Computed values

HSE06 predicts that tetragonal CuAgTi in I4mm, no. 107 has a density of states within about 0.2 eV of the Fermi level of 0.290 states/eV per atom, a spin polarisation near the Fermi level of 29.66 % and a largest spin moment on one atom of 0.582 μB. OFR2 gives trigonal Sc3C2 in P-3m1, no. 164 a density of states within about 0.2 eV of the Fermi level of 0.461 states/eV per atom. LDA gives Sr3PdAl3Ge2 in P-62m (remark: doubtful) a density of states within about 0.2 eV of the Fermi level of 0.407 states/eV per atom. r2SCAN predicts that tetragonal AgLaTe in P4/nmm, no. 129 (under uniaxial strain of +1.5% in the [100] direction) has a density of states within about 0.2 eV of the Fermi level of 0.220 states/eV per atom, an energy relative to the unstrained cell of 0.856 meV/atom and a uniaxial stress, positive in tension of 0.618 GPa.